DFT results

r2SCAN+U with 0.5 eV on V gives the AlV3O9 (100) surface (C2/c, no. 15) (on: cation, u: V 0.5) an adsorption energy of NH3 on a metal or metalloid ion of -1.73 eV.